Calculated properties

| formula | system | functional | remark | -1/-2 CTL referenced to the VBM of amorphous In<sub>3</sub>GaZn<sub>2</sub>O<sub>8</sub> [eV] |
|---|---|---|---|---|
| interstitial oxygen near the interface between amorphous HfO<sub>2</sub> and the underlying amorphous In<sub>3</sub>GaZn<sub>2</sub>O<sub>8</sub> | 4.3 Å deep in a-In<sub>3</sub>GaZn<sub>2</sub>O<sub>8</sub> from interface 2, coordination 2 In + 2 Zn (q = +2), 3 In + 1 Zn (q = -2) | HISS | one site in one model; a metastable level in HSE06; includes a wider rearrangement of the stack; not converged with the cell's size; the same calculation in HSE06 missed its lab check | 1.29 |